cubic LiBa2OsO6 (Fm-3m, cubic) / r2SCAN / site magnetic moment (max.): 0.45 μB / saturation magnetization: 0.09 T / energy of the lowest non-ferromagnetic order relative to the ferromagnetic state: 12 meV per magnetic atom
trigonal Ca23PtSb8(BO3)8 (P3, trigonal) / r²SCANh (remark: the magnetic order is undecided) / site magnetic moment (max.): 0.22 μB / saturation magnetization: 0.01 T
monoclinic LiTi3O4 (C2/m, monoclinic) / r2SCAN (remark: the magnetic order is undecided) / site magnetic moment (max.): 0.25 μB / saturation magnetization: 0.00 T / abs((N_↑ − N_↓)/(N_↑ + N_↓)) at EF: 0.00 % / energy of the lowest non-ferromagnetic order relative to the ferromagnetic state: -1 meV per magnetic atom
monoclinic Rb2ZnBeFeTe4 (C2/c, monoclinic) / r²SCAN+rVV10 / site magnetic moment (max.): 3.36 μB / saturation magnetization: 0.00 T / energy of the lowest non-ferromagnetic order relative to the ferromagnetic state: -1 meV per magnetic atom
monoclinic KBa6GdZr2Ti6O24 (Cm, monoclinic) / r2SCAN (remark: the magnetic order is undecided) / site magnetic moment (max.): 6.90 μB
Hf4CN (P-3m1) / r2SCAN (remark: the magnetic order is undecided) / site magnetic moment (max.): 0.04 μB / saturation magnetization: 0.07 T / abs((N_↑ − N_↓)/(N_↑ + N_↓)) at EF: 1 %
trigonal Y2Mn3Te3O18 (P321, trigonal) / r²SCAN+rVV10 (remark: the magnetic order is undecided) / site magnetic moment (max.): 2.43 μB / saturation magnetization: 0.11 T / energy of the lowest non-ferromagnetic order relative to the ferromagnetic state: -5 meV per magnetic atom
triclinic Y7MoSi8O28 (P1, triclinic) / r2SCAN (remark: the magnetic order is undecided) / site magnetic moment (max.): 1.72 μB / saturation magnetization: 0.06 T / energy of the lowest non-ferromagnetic order relative to the ferromagnetic state: 0.0 meV per magnetic atom
CrFePt2 (I4/mmm) / r2SCAN / site magnetic moment (max.): 3.33 μB / saturation magnetization: 0.06 T / abs((N_↑ − N_↓)/(N_↑ + N_↓)) at EF: 67 % / energy of the lowest non-ferromagnetic order relative to the ferromagnetic state: -275 meV per magnetic atom
triclinic Ca2CoMnSi2O10 (P-1, triclinic) / r2SCAN / site magnetic moment (max.): 2.37 μB / saturation magnetization: 0.00 T / energy of the lowest non-ferromagnetic order relative to the ferromagnetic state: -63 meV per magnetic atom
monoclinic La23TcO24(O2)12 (Pm, monoclinic) / r2SCAN (remark: the magnetic order is undecided) / site magnetic moment (max.): 2.30 μB / saturation magnetization: 0.04 T / energy of the lowest non-ferromagnetic order relative to the ferromagnetic state: -1 meV per magnetic atom
hexagonal SmNb4S8 (P63/mmc, hexagonal) / r2SCAN (remark: 4f moments left out; the magnetic order is undecided) / site magnetic moment (max.): 0.09 μB / saturation magnetization: 0.02 T / abs((N_↑ − N_↓)/(N_↑ + N_↓)) at EF: 22 % / energy of the lowest non-ferromagnetic order relative to the ferromagnetic state: 2 meV per magnetic atom
tetragonal Pb15GdPS15 (I4mm, tetragonal) / HSEsol / site magnetic moment (max.): 6.99 μB / saturation magnetization: 0.10 T
tetragonal Ba3Sc10Ru8 (P4/mmm, tetragonal) / r2SCAN (remark: the magnetic order is undecided) / site magnetic moment (max.): 0.11 μB / saturation magnetization: 0.01 T / abs((N_↑ − N_↓)/(N_↑ + N_↓)) at EF: 6 %
Y2CoAl (Pnma) / r2SCAN / site magnetic moment (max.): 1.05 μB / saturation magnetization: 0.00 T / abs((N_↑ − N_↓)/(N_↑ + N_↓)) at EF: 0.00 % / energy of the lowest non-ferromagnetic order relative to the ferromagnetic state: -30 meV per magnetic atom
cubic Co2Ni2BeSi3 (Pn-3m, cubic) / r2SCAN / site magnetic moment (max.): 0.79 μB / saturation magnetization: 0.00 T / abs((N_↑ − N_↓)/(N_↑ + N_↓)) at EF: 0.00 % / energy of the lowest non-ferromagnetic order relative to the ferromagnetic state: -24 meV per magnetic atom